{"compound": "interfacial Sb_Si in the C49-TiSi₂(131)/Si(111) contact", "system": "0.65×10¹⁴ per cm²", "method": "r²SCAN", "remark": "the reference site may not be converged; an idealized interface; this method failed its lab check", "segregation energy (from the interior of Si) [eV]": -1.04, "segregation energy (from the interior of C49-TiSi2) [eV]": -1.72}
{"compound": "bilayer with PtS₂ on top of MoSi₂N₄", "method": "r2SCAN+rVV10 with HSE06 band edges", "remark": "this method failed a lab check: barrier for holes", "hole barrier from the lower sheet into the upper [eV]": 0.905}
{"compound": "Zn(0001) on YAlO3(100) (orthorhombic perovskite structure)", "method": "r2SCAN+rVV10", "remark": "this method failed a lab check: a work of adhesion's change between two substrates", "work of separation [J/m²]": 0.78, "work of adhesion (at most twice the metal's surface energy) [J/m²]": 0.78, "contact angle [degrees]": 70}
{"compound": "orthorhombic Zn₂SnO₄ (101) [spinel (111)] grown on hexagonal K₃Sb (101̄0)", "method": "r2SCAN+rVV10 with HSE06 band edges", "valence offset (film less substrate) [eV]": -2.95, "conduction offset (film less substrate) [eV]": -1.00}